Simulation summary

TASK run on Zn vacancy with added H near the interface of amorphous Al2O3 on ZnO(11-20), z = 2.3 Å into ZnO, with z = 0 at interface 1 (remark: one site in one model; one charge is only metastable; the defect moves or rebonds away from this site; the same calculation in HSE06 missed its lab check) finished: +3/+2 trap level above the ZnO valence band edge = -1.31 eV